Simulation summary

## amorphous indium-gallium oxide (1:5 In:Ga), Ga atom (bonded to 4 O; 3.69 Å from the defect) at an O vacancy (charge +2; the missing O was bonded to 1 In and 2 Ga; nearest metals Ga at 2.0 Å, In at 2.4 Å, Ga at 2.5 Å, Ga at 3.4 Å and Ga at 3.7 Å)
r2SCAN meta-GGA results
remark: not checked against measurements; a learned potential made the glass; the structure isn't a minimum in HSE06; includes a lasting rearrangement of the glass; without the cell's charged background, about 0.2 eV higher per unit of positive charge; with the core hole its sign may differ
Ga 1s binding energy shift without final-state effects, relative to the Ga average in the defect-free film: 0.45 eV
initial-state Ga 1s core-level binding energy shift relative to the same atom in the defect-free structure: 0.23 eV

## an O vacancy near the interface of SiO2 on Si0.5Ge0.5(001) strained to Si, 5.6 Å into the amorphous SiO2 from interface 2, at a site bonded to 2 Si
HSE06 hybrid DFT results
remark: one site in one model; shallow levels aren't counted
charge state stable throughout the band gap of Si₀.₅Ge₀.₅: 0.00 e

## hydroxylated α-cristobalite SiO₂(101) (single silanols, 4.9 OH/nm²), intact adsorbed SiMe2(NMe2)2, coverage = 0.61/nm2
r²SCAN on r²SCAN+rVV10 geometries results
adsorbate-induced vacuum level shift relative to the adsorbate-free surface: -0.60 eV

## gas-phase dissociative ionization e⁻ + Hnacnac → CH3NHC(CH2)CHC(CH3)NCH3⁺ (rearranged) + H + 2 e⁻, parent molecule: N,N'-dimethyl-2,4-pentanediimine (enamine)
r²SCAN-D4//ωB97X-D3(BJ) results
thermochemical threshold Eth(0 K): 10.42 eV

## individual molybdenum adatom on a two-monolayer pseudomorphic niobium film on W(110)
RPBE results
remark: not checked against measurements; the added element's arrangement is assumed
lowest hopping diffusion barrier: 0.237 eV

## SiO₂/Si(001) interface (model 2), Si dangling bond (backed by three Si, a centre of the Pb family) near the interface, 1.1 Å into the Si from interface 1, total charge 0, reaction: Si• + H2 → Si-H + H
RPBE results
remark: one path at one site in one model; the released atom ends up bonded, not free; the same calculation in HSE06 missed its lab check
initial-state energy on the reaction path, measured from the bare neutral dangling bond and isolated H₂: 0.44 eV
energy at the top of the minimum-energy path relative to the unreacted neutral dangling bond and isolated H₂: 1.16 eV
reaction energy from isolated reactants to isolated products: 1.42 eV

## clean (010) face of orthorhombic NiSi (Pnma, shortest axis b), Cl atom (bonded to Zr, and to Si of the surface) of intact adsorbed ZrCl4, coverage = 0.89/nm2
PBEsol ΔSCF on r²SCAN+rVV10 geometries results
remark: not checked against measurements; the thin slab distorts; the surface is metastable, as it has a lower form; a bond of the surface opens
Cl 2p3/2 CLS vs. Zr-bonded Cl in gas-phase ZrCl₄ (WF of the adsorbate-free surface added): -2.00 eV

## tetragonal (P42/nmc) Hf0.5Zr0.5O2 with La on 12.5% of the cation sites and Ta on 12.5% of the cation sites, stress-free, one quasi-random Hf12Zr12La4Ta4O64 cell
HSE06 hybrid DFT results
remark: not checked against measurements; the tetragonal cell is distorted, and is tetragonal only on average
computed electronic band gap (counting any defect levels): 5.35 eV